Computed values

Ti$_{2}$TaVMn in Fmm2
functional: r2SCAN
net magnetic moment μ: 0.61 μB per atom